Calculated properties

| crystal | symmetry | system | method | density of electronic states g(E) within roughly 0.2 eV on either side of the Fermi level [states/eV per atom] |
|---|---|---|---|---|
| silver nickel sulfide AgNiS2 | P63/mmc, No. 194 | +0.75% isotropic strain within the (0001) plane | PBEsol+SOC | 0.656 |
| Y3Co2In4 | P-6 | - | DFT-PBEsol | 0.818 |